Compound, Symmetry, System, Functional, Remark, Result
Mn2ZnGa(110) surface, No. 225, 8.3 Å thick film, DFT (r2SCAN), -, surface energy per unit area 1.27 J m⁻²
La4N2Se3, No. 15, -, DFT (r2SCAN), -, unit cell dimension a 13.40 Å; lattice constant b 10.38 Å; length of lattice vector c 6.623 Å
Sr3In2As4, No. 12, -, DFT-PBEsol, doubtful: the gap is so narrow that the bands may be inverted, CBM effective mass 0.32 m₀
TaNbRu6, P4/mmm, -, PET-MAD-S 1.6 (machine-learned potential), -, enthalpy of mixing ΔH_mix from the Pm-3m end members NbRu3 and TaRu3 -2.166 meV/atom